{"compound": "Si on Hf's site near the interface of monoclinic HfO2(001) on amorphous SiO2", "system": "3.9 Å into the monoclinic HfO2 from interface 1, at a site bonded to 7 O", "method": "HISS", "remark": "one site in one model; the same calculation in HSE06 missed its lab check", "transition level above valence band of monoclinic HfO2 (0/-2) [eV]": 5.68}